Simulation summary

[N12] SnGeSi4 [I-4m2], neutral Ge_Sn defect, vs. pure elements, 30 atoms/cell (remark: doubtful: it includes the strain energy of another functional's geometry): defect formation energy = -0.2 eV
[DFT-r2SCAN] Sr3Fe2O7 [I4/mmm], H_O defect (site 1 of 3), 1 in every 28 substituted: substitution energy = 1.9 eV
[DFT-r2SCAN] BaLaSb [I4/mmm]: lattice constant a = 5.001 Å, lattice constant c = 18.55 Å, density = 5.698 g/cm³, mean distance to the nearest neighbour = 3.495 Å, mean distance from Sb to its 9 nearest neighbours = 3.555 Å
[HSEsol] Ge4Bi3InTe10 [Pm]: density of states within about 0.4 eV of the Fermi level = 0.179 states/eV per atom
[DFT-HSE06] AuAgIn (110) surface [I4mm], 6.7-Å-thick slab: calculated band gap = 0.0 eV
[vdW-DF3-opt2] Hf2ZrNbS8 [Pm], sheet, 1 layer thick: density of states within about 0.2 eV of the Fermi level = 0.356 states/eV per atom
[DFT-PBEsol] CaSeO3 [P2_1/c], P_O defect (site 2 of 3), 1 in every 24 substituted: substitution energy = 5.5 eV
[HSE12s] CaScTaIr2 [I-4m2]: density of states within about 0.2 eV of the Fermi level = 0.547 states/eV per atom